Simulation summary

We ran r2SCAN on Rb$_{2}$TiF$_{8}$ in C2/m, #12 and found that its first-neighbor distance r(F–F) is 1.41 Å, its minimum titanium–fluorine bond distance d$_{min}$ is 1.86 Å and its minimum rubidium–fluorine bond distance d$_{min}$ is 2.77 Å.

We ran r2SCAN+U on Fe4GeO8 in C2/m and found that its germanium electric field gradient (V$_{zz}$) is -8.58 ×10²¹ V/m², its quadrupole asymmetry parameter for germanium is 0.61, its size of the Ge NMR quadrupolar coupling C$_{Q}$ is 40.6 MHz and its highest Ge NQR frequency is 6.57 MHz.

We ran r2SCAN on BaCu2Ge3O9·H2O in Cmcm and found that its electron effective mass m* is 4.10 m₀.

When Rb$_{2}$Ag(BF$_{4}$)F$_{2}$ in P1, #1 is calculated with r2SCAN, the silver electric field gradient (V$_{zz}$) is -17.2 ×10²¹ V/m², the quadrupole asymmetry parameter for silver is 0.08, the boron electric field gradient (V$_{zz}$) is 0.118 ×10²¹ V/m², the quadrupole asymmetry parameter for boron is 0.31, the size of the B NMR quadrupolar coupling C$_{Q}$ is 0.116 MHz and the highest B NQR frequency is 0.059 MHz.